In3AlAs4 (#8), biaxial ε_∥ = -1.5%, (001) plane / PBEsol / maximum first-shell bond length around indium: 2.651 Å / strain component in the direction normal to (001): 1.394 %
HfWCN (#160), at 5 gigapascals / PBE / (V − V_0)/V_0: -1.607 %
GaAlBSb3 (#8) / rev-vdW-DF2 / mass density: 5.331 g/cm³ / ⟨d_NN⟩: 2.380 Å / lattice parameter along the a axis: 17.91 Å / b: 3.604 Å / lattice constant c: 9.215 Å / lattice angle β of the conventional cell: 97.92 deg
LiAuF6 (#148), biaxial ε_∥ = -0.8%, (0001) plane / PBEsol / volume per atom: 13 Å³/atom
Sr3V2O8 (R-3m), +2.4% uniaxial strain along [0001], other dimensions held / PBEsol / lowest zone-center optical phonon frequency (negative if imaginary): -79.94 1/cm / relative permittivity ε_r (electronic contribution, averaged over directions): 3.872 / static refractive index n(0) averaged over directions: 1.968 / birefringence (n_e − n_o): 0.011
Zn3O4 (#227) / PBEsol / formation enthalpy: -1.1 eV per atom
ScGaN2 (#166) / PBE0 / calculated band gap: 3.4 eV
Sc3InN4 (#15) / PET-MAD-S 1.6+D3(BJ) (machine-learned potential) / formation enthalpy: -1.7 eV per atom
YHfFe4 (F-43m) / PBEsol / net magnetization: 1.0 Bohr magnetons per atom
KCoVF6 (C2/c) / PBE+U / net magnetization: 0.0 Bohr magnetons per atom
GeSiO4 (I41md), +0.5% biaxial strain in the (001) plane / rigid-ion Morse (force field) / volume per atom: 9 Å³/atom
GeTiO4 (#65) / LAK / formation enthalpy: -2.6 eV per atom
SiGe (#194), at the lattice parameters of SiSn / optB86b-vdW (remark: doubtful) / mean Fermi velocity ⟨v_F⟩: 9.727 10⁵ m/s
SrSnTi2O6 (#38) / PBE / volume per atom: 13 Å³/atom
CaHgSnSe3 (#174) / TASK / reciprocal of the direction-averaged inverse hole effective mass: 0.919 m_e
cubic CsPbCl3, at 2 gigapascals / PBE / electron effective mass: 0.26 m_e
HfSi3O8 (P-4) / PBE / mass density: 2.893 g/cm³ / ⟨d_NN⟩: 1.652 Å / lattice parameter along the a axis: 5.321 Å / lattice constant c: 7.923 Å / avg. NN distance at the Hf site (4 neighbors): 1.927 Å
RhPtPb4 (#67), under uniaxial strain of +2% in the [100] direction / MACE-MPA-0 (machine-learned potential) / strain energy E_s: 2.276 meV per atom / uniaxial stress (tension positive): 1.510 GPa
GaAl2AsSb2 (P3m1) / LDA / electron effective mass: 0.06 m_e
Cd2InP (Cmcm) / PBE / volume per atom: 26 Å³/atom
TiMoS4 (#187), at 2 gigapascals / PBE+D3(BJ) / DOS at the Fermi level: 0.284 states/eV per atom
perovskite MgGeO3 (#62), biaxial ε_∥ = +1%, (001) plane / LDA / electron effective mass: 0.37 m_e
Al (#225) / PBEsol+D3 / bulk elastic modulus: 87 GPa [experimental value: bulk modulus = 75 GPa (293 K)]
Ga2AlAs3 (#9) / HSE06@PBE / calculated band gap: 1.4 eV